Calculated properties

| formula | symmetry | system | functional | remark | result |
|---|---|---|---|---|---|
| trigonal TiSn2Se6 | P-3m1 | point defect Bi(Sn), 1 of 8 replaced | PBE+D3(BJ) | doubtful | total magnetic moment per cell 0.457 Bohr magnetons; maximum local spin moment 0.022 Bohr magnetons |
| RuPt | Pmn21 | (100) surface, 8.2 Å film | r²SCAN | - | WF 4.96 eV |
| orthorhombic YPb2VO6 | Amm2 | - | GGA-PBEsol | - | bulk modulus B 68 GPa |
| InBiSb4Se6Te3 | - | two-dimensional structure | GGA-PBEsol | doubtful | CBM depth below vacuum 4.73 eV |
| KAg3Se2 | C2/m | neutral Se vacancy (site 2 of 2), 36-atom cell, from the pure elements | GGA-PBE | - | formation energy E_f 1.50 eV |
| trigonal In2SeS | P-3m1 | neutral point defect Vac(Se), 32-atom cell, chemical potentials of the pure elements | PBEsol+D3(BJ) | doubtful: it includes the strain energy of another functional's geometry | formation energy E_f 2.33 eV |
| germanium diselenide | - | neutral point defect Vac(Ge) in a sheet, 36-atom simulation cell | GGA-PBE | - | geometric thickness (center to center of the outermost atoms) 4.911 Å; average outward breathing displacement of the defect's nearest neighbours 0.242 Å; maximum change in position of a host atom 1.173 Å |
| rhombohedral thallous oxide | R-3m | - | PBE+D3(BJ) | - | mh* (harmonic average over directions) 0.146 m₀ |
| tungsten disulphide | - | two-dimensional structure | GGA-PBE | - | CBM depth below vacuum 3.73 eV |
| rhombohedral In3AlO6 | R3 | neutral point defect Vac(In) (site 2 of 3), 40-atom simulation cell | GGA-PBEsol | - | average outward breathing displacement of the defect's nearest neighbours 0.169 Å; maximum change in position of a host atom 0.353 Å |
| tetragonal YSc4N5(110) surface | I4/m | film 10.2 angstroms in thickness | GGA-PBEsol | - | VBM depth below vacuum 3.90 eV |
| Sn2Ge5Si | P3m1 | - | optB88-vdW | - | theoretical HOMO-LUMO gap 0.000 eV |
| Ta2Mo2O11 | R-3m | sheet, 1 layer | HSE06@PBE | - | CBM depth below vacuum 5.31 eV |
| hexagonal MoSSe | P63mc | two-dimensional structure, 4-layer stack | PBE+D3(BJ) | - | energy of cleavage 0.66 J/m2 |
| Sr2CoNiO5 | P4/mmm | - | GGA-PBEsol | - | net magnetization 0.47 μB per atom |
| tetragonal LaPdRuSn2(100) surface | I-4m2 | film 4.5 angstroms in thickness | GGA-PBE | - | ⟨dNN⟩ 2.589 Å; slab thickness d between the centres of the outermost atoms 3.832 Å; closest atom–atom distance 2.491 Å |